[GW (G0W0@r2SCAN)] pyrite-type GeN2 [Pa-3], -1% uniaxial strain along [111]: calculated electronic band gap = 4.1 eV
[B3LYP] krypton (Kr) [Fm-3m], at 3 GPa: calculated electronic band gap = 9.2 eV [measured: Kr (solid, Fm-3m) at ambient pressure: band gap = 11.61 eV]
[rVV10] TaNb3Fe8 [R3m], spins ferromagnetic: calculated electronic band gap = 0.0 eV
[rVV10] C4H8CuN2O4 [P2_1/c], at 4 GPa: calculated electronic band gap = 0.8 eV
[HSE06 hybrid DFT] Hg2Sn2Se3Te [Amm2]: calculated electronic band gap = 0.0 eV
[DSH] ZnGa2SnO6 [R3]: calculated electronic band gap = 4.8 eV
[DFT (PBEsol)] Sr3MoO6 [P21/c], +2% biaxial strain in the (100) plane: calculated electronic band gap = 2.3 eV
[DFT-LDA] VSn3Se8 [P-3m1], -0.75% biaxial strain in the (0001) plane: calculated electronic band gap = 0.0 eV
[MVS] TiReSe4 [P2/m], on the lattice of TiMnSe4: calculated electronic band gap = 0.0 eV
[HSE06+D3(BJ)] C7H5Br2NO2 [P-1], -1% uniaxial strain along [001]: calculated electronic band gap = 3.7 eV
[HSE06 hybrid DFT] K2CuCl3 [I4/mmm]: calculated electronic band gap = 3.1 eV
[TM] calcium squarate (CaC4O4) [I4_1/amd], -0.8% uniaxial strain along [100]: calculated electronic band gap = 4.0 eV
[HSE06 hybrid DFT] AgBC4N4 [P-43m]: calculated electronic band gap = 6.1 eV
[vdW-DF-C09] Ge2S3Se [Cm]: calculated electronic band gap = 0.9 eV
[SCAN] Ti2MoGa2 [P4/mbm]: calculated electronic band gap = 0.0 eV
[DFT-LDA] germanium(IV) selenide (GeSe2) [I-42d] (remark: doubtful: it relaxed to a cell whose proportions differ from the given one's by over 8%): calculated electronic band gap = 1.2 eV [measured: GeSe2 (amorphous): optical gap = 2.2 eV (optical absorption)]